DFT results

According to r2SCAN+rVV10, Pb2ZnO2I2 in C2/m has a static dielectric constant of 23.

At the rev-vdW-DF2 level, ordered Mg0.25Cd0.75Se in I-42m, No. 121 shows a magnetization M of 0.0 μB/atom.